DFT results

## RuAl (Pm-3m), free-standing 0.63 nm thick (110) film, 3 atomic layers, with 7.9 F atoms/nm² adsorbed in an ordered layer on the top face
PBEsol on rescaled r2SCAN geometries results
remark: not checked against measurements
[E(slab + n F) − E(slab) − (n/2) E(F2)]/n without ZPE: -3.57 eV

## amorphous ternary oxide containing indium and gallium in a mole ratio of 3 to 1, In atom (bonded to 6 O; 3.85 Å from the defect) at an O vacancy holding two H (charge +2; as one H on metal and a hydroxyl; the missing O was bonded to 2 In and 2 Ga; nearest metals Ga at 2.0 Å, In at 2.2 Å, Ga at 2.2 Å, In at 2.7 Å and Ga at 3.4 Å)
HSE06 on r2SCAN geometries results
remark: such values missed their lab check, which had only other elements; a learned potential made the glass
C_Q (e²qQ/h) of ¹¹⁵In: -220 MHz

## freestanding ZrO2 membrane with (011) faces and 12 cation layers, derived from the centrosymmetric Pbcn polymorph, clean slab, indexed to a 5.0 × 5.6 × 5.2 Å bulk cell
one-shot HSE06 on r2SCAN+rVV10 orbitals and geometries results
remark: not checked against measurements
bulk energy of the parent phase with respect to monoclinic P21/c bulk: 108.6 meV per cation

## CHCHCCCH dissociation into CHCCCH and CH on the Si-terminated (011) surface of IrSi (lattice axes b < a < c)
harmonic transition-state theory on optB88-vdW//rev-vdW-DF2 results
remark: the same calculation in rev-vdW-DF2 missed its lab check on barriers
log10(k_f/s⁻¹) at 200 °C: -6.3
log10(k_f/s⁻¹) at 300 °C: -3.0
log10(k_f/s⁻¹) at 400 °C: -0.6
300 °C reverse rate constant per site at unit coverages, log10(k/s⁻¹): 10.0

## a-InGaZnO4, O atom (bonded to 1 In, 1 Ga and 1 Zn; 3.62 Å from the defect) at an O vacancy (charge +2; the missing O was bonded to 2 In and 1 Ga; nearest metals In at 2.3 Å, Ga at 2.9 Å, In at 3.0 Å, Ga at 3.7 Å and Ga at 3.8 Å)
HSE06 on r2SCAN geometries results
remark: such values missed their lab check; a learned potential made the glass
¹⁷O quadrupole coupling C_Q (eQV_zz/h): 6.11 MHz

## amorphous SiO2 with 4.1 OH groups/nm², surface O atom (bonded to Si, and to Si of the adsorbate; 0.4 Å below the adsorbate-free surface's top heavy atom) beside the adsorbed product of the step O-Si(SiCl3)Cl2* + H2O → O-Si(SiCl3)Cl(OH)* + HCl (earlier: Si2Cl6 binds at O-H and loses Cl as HCl; SiCl3 = trichlorosilyl), surface coverage 0.69 nm⁻²
r2SCAN ΔSCF on r2SCAN+rVV10 geometries results
remark: its lab check passed, but had no case like this; one small patch, and a learned potential made the glass; the surface is metastable, as it has a lower form; the product may have lower forms
E_B(O 1s) (adsorbate-free surface E_vac = 0, calibrated to one experimental line): 538.01 eV
binding energy offset of the oxygen 1s photoemission peak from the substrate's own peak: -0.19 eV
O 1s initial-state shift vs. the substrate line: -0.06 eV
screening component of the substrate-referenced oxygen 1s binding-energy shift: -0.13 eV

## SiO2 on Si(110), O atom (bonded to 2 Si at 1.61 to 1.64 Å with an angle of 153°; 0.4 Å into the amorphous SiO2 from the interface) in a stack
HSE06 ΔSCF results
remark: atoms' shifts narrowly missed their lab check; one small model of the interface
O 1s core-level shift with respect to the mean binding energy in the a-SiO2 interior: -0.95 eV

## ZrO2:Nd (Pca2₁, 6.25% cation-site substitution, 1.56% of O sites vacant for charge balance), fully relaxed, one Zr30Nd2O63 special quasirandom structure (SQS), single-domain, x_1 along the long axis and x_3 along P, with P referenced to fluorite
DFT-LDA results
remark: not checked against measurements
stiffness matrix element C44: 81 GPa
stiffness matrix element C55: 80 GPa
stiffness matrix element C66: 112 GPa